Calculations on the (101) surface of ZrPdGe [Pnma] with r²SCAN yield a surface energy of 1.97 J/m2.
With GGA-PBEsol, we obtain for the orthorhombic Au2Bi2Ca3(041) surface [Cmmm, No. 65] a surface energy of 0.73 J/m2.
Calculations on the monoclinic Bi3S6Sc(20-1) surface [P21/m, No. 11] with r2SCAN+rVV10 yield a surface energy of 0.43 J/m2.
Calculations on the orthorhombic SSbSc2(210) surface [Pnma, No. 62] with r²SCAN yield a surface energy of 0.97 J/m2.
With r2SCAN+rVV10, we obtain for the CuPt-type GaInP2(10-11) surface (remark: may be polar) a surface energy of 1.07 J/m2.
Calculations on the tetragonal Cd3Ti4(103) surface [I4/mmm, No. 139] with r²SCAN yield a surface energy of 1.63 J/m2.
Calculations on the trigonal AlFeO6Te(10-10) surface [P-31c, No. 163] with r2SCAN+U yield a surface energy of 1.28 J/m2.
With r2SCAN+rVV10, we obtain for the monoclinic lead hydroxychloride(100) surface [C2/m, No. 12] a surface energy of 0.33 J/m2.
Calculations on the rhombohedral Ge2La2Se(01-12) surface [R-3m, No. 166] with r2SCAN+D4 yield a surface energy of 0.70 J/m2.
With GGA-PBEsol, we obtain for the cubic AuInTi6(321) surface [Pm-3, No. 200] a surface energy of 2.23 J/m2.
Calculations on the (310) surface of A15 V3Pt [Pm-3n] with r²SCAN yield a surface energy of 2.79 J/m2.
Calculations on the cubic FeV(110) surface [Pm-3m, No. 221] with r²SCAN yield a surface energy of 2.41 J/m2.
Calculations on the cubic potassium hexafluoroaluminate(110) surface with r2SCAN+rVV10 (remark: perhaps lowered by a distortion) yield a surface energy of 0.49 J/m2.
Calculations on the orthorhombic Cu4Hf3Si4(015) surface [Immm, No. 71] with r²SCAN yield a surface energy of 1.77 J/m2.
Calculations on the trigonal GeLaO6Sb(2-1-12) surface [P312, No. 149] with r²SCAN yield a surface energy of 1.14 J/m2.
Calculations on the tetragonal MnSb2Sr(102) surface [P4/nmm, No. 129] with r²SCAN yield a surface energy of 0.50 J/m2.